Q: What does MACE-MPA-0 (machine-learned potential) give for a (001) slab of Co8Au in I4/mmm (5.3 Å film)?
A: The surface energy γ is 2.23 J/m^2.

Q: What does HSE06 give for the point defect V_Ti× in ordered Hf0.5Ti0.5As0.5P0.5 in P63mc (32-atom cell, from the pure elements) (remark: doubtful: it includes the strain energy of another functional's geometry)?
A: The defect formation enthalpy ΔH_f is 3.38 eV.

Q: What does MACE-MPA-0 (machine-learned potential) give for Ca5Pd4Ag in P4/mmm?
A: The V/N is 22.6 Å³ per atom.

Q: What does r2SCAN give for the point defect Cd_Al (site 4 of 4) in Pt2AgCuAl4 in Pmm2 (1 in 16)?
A: The a-axis length is 3.875 Å, the b is 3.878 Å, the lattice parameter c is 7.956 Å, the average distance from the dopant site to its 12 nearest neighbors is 2.805 Å and the per-atom volume change ΔV/V_0 is 1.211 %.

Task: estimate the rev-vdW-DF2 result for Ba2CaBiO6 in R-3.
Answer: mean density of states in a window of roughly ±0.4 eV centred on E_F 0.841 states/eV per atom

Task: estimate the r²SCAN+rVV10 result for a (010) slab of ordered Mg0.4Cd0.6Se0.4Te0.6 in Imm2 (8.9 Å film).
Answer: electron affinity 3.88 eV

Task: estimate the HSE06 result for a (100) slab of Na4InBr5 in I4/m (4.8 Å film).
Answer: computed energy gap 2.79 eV

Q: What does HSE06 give for Sc4TiN4 in I4/m (remark: doubtful: it includes the strain energy of another functional's geometry)?
A: The enthalpy of formation is -1.80 eV/atom.

Q: What does HSE06 give for a neutral Si vacancy (site 3 of 9) in Si in P21/m (36-atom cell) (remark: doubtful: the cell, or its vacuum, may be too small for this result)?
A: The computed largest gap near E_F is 1.178 eV and the computed electronic gap between occupied and empty levels is 1.178 eV.
In experiments on undoped Si (crystalline, Fd-3m), the band gap is 1.1 eV.

Q: What does HSE06 give for the (100) surface of AgAl in P4/mmm (12.8 Å film)?
A: The mean density of states in a window of roughly ±0.2 eV centred on E_F is 0.314 states/eV per atom.

Q: What does TPSS give for MgNiP in P63/mmc?
A: The mean density of states in a window of roughly ±0.4 eV centred on E_F is 0.473 states/eV per atom.

Task: estimate the r2SCAN result for a neutral O vacancy in RbLiWO4 in I-4 (28-atom cell).
Answer: average outward movement of the atoms coordinating the defect site -0.095 Å and maximum host-atom displacement Δr_max 0.966 Å

Task: estimate the r2SCAN result for a (11-20) slab of ordered K0.5Na0.5GeAs in P3m1 (5.7 Å film).
Answer: surface energy γ 0.37 J/m^2

Q: What does r²SCAN+SOC give for the (001) surface of LiYF4 in I41/a (10.7 Å film)?
A: The computed energy gap is 7.87 eV.
Measurements on bulk LiYF4 (scheelite, I41/a) find a band gap of 10.0 eV.

Q: What does PBEsol give for the point defect C_i× in Ba8Sr6Ir in R-3 (30-atom cell, from the pure elements)?
A: The defect formation enthalpy ΔH_f is 1.21 eV.

Task: estimate the HSE06 result for Cu2ZnGeSTe3 in Cm.
Answer: mean density of states in a window of roughly ±0.4 eV centred on E_F 0.014 states/eV per atom

Task: estimate the HISS result for Co4Pd3Mn2 in C2/m.
Answer: magnetic moment per atom 1.85 μB/atom

Q: What does r2SCAN give for CoPt2Ni3 in Cm?
A: The mean density of states in a window of roughly ±0.2 eV centred on E_F is 0.784 states/eV per atom, the spin polarization around the Fermi energy is -63.09 % and the largest local magnetic moment (spin contribution) is 2.084 μB.

Q: What does r²SCAN+rVV10 give for Ge substituting for Sn in Mo3SnS6Se2 in P3m1 (1 in 4)?
A: The a-axis length is 3.294 Å, the lattice parameter c is 25.29 Å, the average distance from the dopant site to its 6 nearest neighbors is 2.811 Å and the per-atom volume change ΔV/V_0 is 0.251 %.

Q: What does r2SCAN give for Fe substituting for Zr in ZrO2 in Pca21 (1 in 8)?
A: The a-axis length is 5.280 Å, the b is 5.006 Å, the lattice parameter c is 5.097 Å, the average distance from the dopant site to its 7 nearest neighbors is 2.126 Å and the per-atom volume change ΔV/V_0 is -1.561 %.

Q: What does PBEsol give for a neutral Al vacancy (2-fold site) in BaFe2Al9 in P6/mmm (24-atom cell)?
A: The average outward movement of the atoms coordinating the defect site is -0.090 Å and the maximum host-atom displacement Δr_max is 0.090 Å.

Q: What does HSE06 give for Y8Ni in P-62m?
A: The mean density of states in a window of roughly ±0.4 eV centred on E_F is 1.015 states/eV per atom.

Q: What does LDA give for a neutral Rh vacancy in Ba3Rh2BiO9 in P-3m1 (30-atom cell) (remark: doubtful: the moment doesn't fit the electron count, so bands are partly filled on this k-mesh)?
A: The net spin magnetisation per cell is 6.502 μB and the largest local magnetic moment (spin contribution) is 1.274 μB.

Task: estimate the r²SCAN+D3(BJ) result for ordered AgSbSe2.5S0.5 in Cm.
Answer: mean density of states in a window of roughly ±0.4 eV centred on E_F 0.414 states/eV per atom

Q: What does r²SCAN+rVV10 give for NbVNi6 in P-6m2?
A: The mean density of states in a window of roughly ±0.4 eV centred on E_F is 0.736 states/eV per atom.

Task: estimate the RS-DDH result for ilmenite-type CuVO3 in R-3.
Answer: computed largest gap near E_F 1.053 eV and computed electronic gap between occupied and empty levels 1.053 eV

Task: estimate the HSEsol result for a (001) slab of SrMgGe3 in Cmcm (8.1 Å film).
Answer: mean density of states in a window of roughly ±0.2 eV centred on E_F 0.239 states/eV per atom

Task: estimate the rVV10 result for the point defect Ga_Te× in ordered In0.5Ga0.5S0.75Te0.25 in P3m1 (32-atom cell, from the pure elements).
Answer: defect formation enthalpy ΔH_f 1.66 eV

Task: estimate the HSE12 result for a (11-20) slab of ordered Cd0.25Hg0.75Se0.5Te0.5 in R3m (6.7 Å film).
Answer: VBM depth below vacuum 5.76 eV

Task: estimate the r2SCAN result for the (100) surface of Ti2VO4 in Fdd2 (7.1 Å film) (remark: doubtful).
Answer: magnetic moment per atom 0.33 μB/atom

Task: estimate the OFR2 result for the point defect Sc_Bi× in Sc3P2Bi in P63/mmc (36-atom cell, from the pure elements) (remark: doubtful: it includes the strain energy of another functional's geometry).
Answer: defect formation enthalpy ΔH_f 2.52 eV

Task: estimate the PBEsol result for Al substituting for Sn in IrSn in P-3m1 (1 in 18).
Answer: substitution energy E_sub -0.14 eV